When C2CuN2Te2 in P-1 is calculated with HSE06+D3(BJ), the DOS near E_F (about ±0.2 eV) is 0.075 states/eV per atom, the G_H is 10.99 GPa, the Hill-averaged Young's modulus is 28.79 GPa and the polycrystalline Poisson's ratio ν (Hill average) is 0.309.